adsorbate-free CoSi2(111) cut to expose an intact Si-Co-Si sandwich layer, surface Co atom (bonded to 7 Si, and to B of the adsorbate; 0.4 Å below the adsorbate-free surface's top heavy atom) beside reacted BF3 (split into BF2 (on Co) and F (on Si)), coverage 0.91 × 10¹⁴ cm⁻²
functional: r²SCAN on r²SCAN+rVV10 geometries
remark: other products may be lower
ground-state q_Bader(Co): -1.00 e
Bader charge of Co with the core hole (hole charge included): -0.74 e

uncovered (0001) face of cobalt, surface Co atom (bonded to H and 9 Co; level with the adsorbate-free surface's top heavy atom; one of 2 alike) beside reacted SiHMe3 (split into C3H9Si (on Co) and H (on Co)), coverage 1.19 × 10¹⁴ cm⁻²
functional: r²SCAN on r²SCAN+rVV10 geometries
remark: other products may be lower
ground-state q_Bader(Co): 0.07 e
Bader charge of Co with the core hole (hole charge included): -0.05 e
Co atomic spin moment (ground state): 1.81 Bohr magnetons
Co local spin moment in the core-ionized state: 0.47 Bohr magnetons